Computed values

formula, case, functional, remark, result
the gas-phase reaction Ru(tmm)(CO)2 + Si(NH2)(OSiH3)3 → RuH(NHSi(OSiH3)3)(tmm)(CO)2, second reactant: a molecular model of an amino group on oxide; surface modeled: silicon oxynitride; tmm: trimethylenemethane, transition-state theory with Eckart tunneling on ωB97M-V//ωB97X-D3(BJ), "not checked against measurements; in ωB97M-V at 300 °C it's limited by the product's own Gibbs energy, so only an upper bound; the pair has a much lower bound form, so the molecule may stay on the site instead; a species has a lower, rearranged form; needs a change of spin, so may be far slower; a species is a high-lying triplet, not what would really form", log10 of the ratio of the singlet-path reaction rate to the collision rate at 100 °C in the high-pressure limit -26.7; log10 of the ratio of the singlet-path reaction rate to the collision rate at 200 °C in the high-pressure limit -22.4; log10 of the ratio of the singlet-path reaction rate to the collision rate at 300 °C in the high-pressure limit -19.5; log10 of the ratio of the singlet-path reaction rate to the collision rate at 400 °C in the high-pressure limit -17.5
OH-terminated amorphous HfO2 (6.7 OH nm⁻²), "reaction C5H7O2* + H2 → Hacac + H* at a full inhibitor layer of acetylacetone (enol) (bound by Hacac + OH* → C5H7O2* + H2O; 3.3 per nm²), 1.19 nm² supercell, gas pressure 10 Pa", transition-state theory on ωB97M-V//r2SCAN+rVV10, r2SCAN+rVV10 missed its lab check on layers' densities and losses; a lower path may exist; no saddle was found; one patch of a glass that a learned potential made, log10 of the reactive sticking coefficient at 250 °C -22.1
bare molybdenum(110), "reaction MoO2(acac)2 → C10H13MoO6* + H* (by C-H scission; MoO2(acac)2 = bis(acetylacetonato)dioxomolybdenum) at a full inhibitor layer of bis(dimethylamino)dimethylsilane (bound by SiMe2(NMe2)2 → SiC6H17N2* + ½ H2; 2.0 per nm²), 1.54 nm² supercell, gas pressure 10 Pa", transition-state theory on r2SCAN+rVV10, "not checked against measurements; the inhibitors move aside, over an unknown barrier; with estimated vibrations", log10 of the reactive sticking coefficient at 250 °C -6.3
OH-terminated amorphous SiO2 (4.1 OH nm⁻²), "reaction O-H* + ZrCp(NMe2)3 → O-Zr(C5H5)(NMe2)2* + HNMe2 (with further changes of bonds; ZrCp(NMe2)3 = (cyclopentadienyl)tris(dimethylamido)zirconium), 1.45 nm² supercell, gas pressure 10 Pa", transition-state theory on ωB97M-V//r2SCAN+rVV10, r2SCAN+rVV10 missed its lab check on sticking probabilities; an upper limit; no saddle was found; one patch of a glass that a learned potential made; the slab has a lower form, log10 of the reactive sticking coefficient at 250 °C 0.0